Calculated properties

* aminated m-HfO₂(001) surface with bridging NH₂ and bridging OH coverages of 3.8 and 3.8 nm⁻², respectively, surface Hf atom (bonded to 5 O and N, and to O of the adsorbate; 1.2 Å below the adsorbate-free surface's top heavy atom) beside reacted CoCp(CO)2 (turned into C7H7CoNO2 (with NH2 from the slab, on Hf)), coverage 0.95 × 10¹⁴ cm⁻²: r²SCAN on r²SCAN+rVV10 geometries (remark: the surface is metastable, as it has a lower form; other products may be lower) Bader charge of Hf (ground state) 2.62 e